DFT results

compound; case; method; remark; result
ferroelectric LiTaO3; F(O); DD-RSH-CAM; -; "dNN(F–Li) at q = +1 2.10 Å; displacement of F from the lattice site in charge state +1 0.07 Å; dNN(F–Li) at q = 0 2.04 Å; displacement of F from the lattice site in charge state 0 0.11 Å"
reaction in which H2O2 in water oxidizes the indium–arsenic bond of the InAs model cluster In(OH)2(H2O)-AsH2; 3 additional explicit water molecules, 1 M etchant, stepwise oxidation; DLPNO-CCSD(T)/CBS//B3LYP-D4 plus ωB97M-V/SMD solvation; "this method missed its lab check; includes the metal's uptake of water; the metal may hold too few waters"; "ΔG of the reactant complex vs. separated reactants (25 °C) -2.0 kJ mol⁻¹; Gibbs energy of the first transition state relative to the separated reactants (As-O forms, O-O breaks and 2 H transfers, 25 °C) 96.3 kJ/mol; Gibbs energy of the first intermediate relative to the separated reactants (with the bond whole and no new group other than water on the metal after the oxidant has split, 25 °C) -238.3 kJ/mol; Gibbs free energy of TS2 (2 H transfers) relative to the separated reactants at 25 °C -226.4 kJ mol⁻¹; Gibbs energy of the second intermediate relative to the separated reactants (with the bond whole and no new group other than water on the metal after the oxidant has split, 25 °C) -262.0 kJ/mol; TS3 free energy vs. free reactants (In-As bond rupture, 25 °C) -239.7 kJ mol⁻¹"